Calculated properties

compound; symmetry; functional; remark; top optical phonon [cm⁻¹]
Ag5Cr2F12; C2/m; r2SCAN+U; without LO-TO splitting; 568
Zn2GeSe4; I-42m; r2SCAN; without LO-TO splitting; 277
Cs2U3(HPO3)4(PO4)2; C2/m; r2SCAN+U; "has imaginary modes; without LO-TO splitting"; 2474
Rb2O2H2SeCl4; Cmc21; r2SCAN; without LO-TO splitting; 3804
CuMnO3F; Imma; r2SCAN+U; "has imaginary modes; without LO-TO splitting"; 716
MnCrSbF6; C2/c; r2SCAN+U; without LO-TO splitting; 501
RbAlO2; Fd-3m; r2SCAN; "has imaginary modes; without LO-TO splitting"; 953
Zn2VN3; Cmc21; r2SCAN; without LO-TO splitting; 835
TlPbI3; Cmcm; r2SCAN+rVV10; without LO-TO splitting; 110
half-Heusler TiIrAs; -; r2SCAN; without LO-TO splitting; 257
ZnInF6; R-3; r2SCAN; without LO-TO splitting; 547
GaAlCrF6; C2; r2SCAN+U; without LO-TO splitting; 575
Cr4SnS8; F-43m; r2SCAN; without LO-TO splitting; 380
Cu3NbTe3Se; R3m; r2SCAN+rVV10; without LO-TO splitting; 300
Ca3Te2S; P-3m1; r2SCAN+rVV10; without LO-TO splitting; 261
PbC10N2H8Br2; C2/m; r2SCAN+rVV10; without LO-TO splitting; 3196